Computed values

crystal & case & theory & integrated spin density summed over all Mg sites [electrons] & integrated spin density summed over all O sites [electrons] & integrated spin density summed over all Pt sites [electrons] \\
\hline
periclase (magnesium oxide) & platinum substituting for magnesium, charge 0, spin 1, about Oh symmetry & HSE06 hybrid DFT & 0.01 & 0.64 & 1.35 \\